cubic F$_6$GeSr (#225)
functional: DFT-PBEsol
remark: doubtful
hole mass (harmonic mean over directions): 6.300 m_e

orthorhombic Ga$_2$TaV (#38)
functional: PBEsol+DMFT
largest lasting moment of a d shell in the paramagnet: 0.205 μB
largest instantaneous moment of a d shell: 1.884 μB
mass enhancement of the quasiparticles: 1.229

orthorhombic Al$_2$AsB$_2$N$_3$ (#35)
functional: MS1
volume: 10.4 Å³ per atom

rhombohedral KLi$_2$Sb (#166)
functional: PET-OMAD-S+D3(BJ) (machine-learned potential)
remark: without LO-TO splitting
highest zone-center phonon frequency: 391 cm⁻¹